Cu2 O5 Re1 (space group P-1) by r²SCAN => decomposition energy ΔEd (compound minus competing phases) 69 meV/atom, Fermi-level density of states 0.21 per eV per atom
K4 Na2 O6 (space group Pbca) by HSE06+D3 => decomposition energy ΔEd (compound minus competing phases) 19 meV/atom